First-principles data

## KAg₄NBr₂ (R3̄m)
OFR2 results
remark: doubtful: it includes the strain energy of another functional's geometry
energy of formation: -0.12 eV/atom